Computed values

crystal	symmetry	system	measured	method	remark	result
tetragonal Sc4BiSb2	No. 122	neutral interstitial H atom (H_i), simulation box of 28 atoms	-	HSE06	-	DOS within ~0.4 eV of E_F 0.765 states/eV per atom
triclinic Sn3AsTe2	No. 2	P incorporated on the Te sublattice (P_Te), site fraction 1/12	-	SevenNet-0 (machine-learned potential)	-	energy of substitution 0.72 eV
SrCa3Cu4	P3m1	Mg substituting for Ca (site 3 of 3), 1 in 12	-	PBEsol	-	DOS within ~0.4 eV of E_F 0.605 states/eV per atom
YbTl3	-	(111) thin film, thickness ≈ 8 Å, Pt substituted for the outermost Tl	-	PBEsol	doubtful	work function 3.95 eV
orthorhombic CrAlSe3	No. 36	-	-	mBEEF	-	maximum local spin moment 3.193 Bohr magnetons
orthorhombic La2Rh3PtP4	No. 21	neutral antisite Pt on the Rh sublattice (Pt_Rh) (4-fold site), 30-atom supercell, elemental reference states	-	vdW-DF2	doubtful: it includes the strain energy of another functional's geometry	formation energy E_f 0.34 eV
orthorhombic Zr3SiN	No. 63	(100) facet, 5.1 Å thick	-	r²SCAN+SOC	-	DOS within ~0.2 eV of E_F 0.726 states/eV per atom
NiAl2O4 spinel	-	Ti incorporated on the Al sublattice (Ti_Al), site fraction 1/8	-	r2SCAN	-	DOS within ~0.4 eV of E_F 0.158 states/eV per atom; spin polarization near E_F -99.70 %; net spin magnetisation per cell 7 Bohr magnetons; maximum local spin moment 1.598 Bohr magnetons
cubic Ba2SrCa	No. 216	Cd incorporated on the Ca sublattice (Cd_Ca), site fraction 1/8	-	r2SCAN	-	cell length a 9.563 Å; mean dopant-site bond length (CN = 8) 3.928 Å; volume change per atom -2.514 %
tetragonal In2GaAlSb4	No. 115	neutral antisite In on the Ga sublattice (In_Ga), 32-atom supercell, elemental reference states	-	PET-MAD-S 1.6 (machine-learned potential)	-	formation energy E_f -0.04 eV
HfZr3SeTe7	Pm	-	-	rVV10	-	DOS within ~0.4 eV of E_F 0.299 states/eV per atom
Ruddlesden-Popper Ba2SnO4	I4/mmm	-	-	PBEsol	-	theoretical energy gap 2.76 eV
tetragonal YScRhPt	No. 99	(110) facet, 7.0 Å thick	-	HSE12s	-	work function 3.61 eV
rhombohedral TiCu2Al4	No. 160	(11-20) facet, 4.2 Å thick	-	HSE06	doubtful: it includes the strain energy of another functional's geometry	E_surf 1.32 J m⁻²
orthorhombic Hf3TaNi2	No. 42	-	-	r2SCAN	-	ΔE_f -0.29 eV atom⁻¹
SiC	Cm	(010) surface, 7.4 Å film	SiC (phase not stated): work function 3.5 eV (thermionic emission)	PBEsol	-	work function 4.99 eV